DFT results

r2SCAN+rVV10 gives Ga1 O4 Sc1 Zn1 (space group P4<sub>3</sub>22) a K<sub>0</sub> of 183 GPa.
DFT (r2SCAN) predicts that F6 O1 Yb4 (space group P4<sub>2</sub>/nmc) has a K<sub>0</sub> of 91 GPa.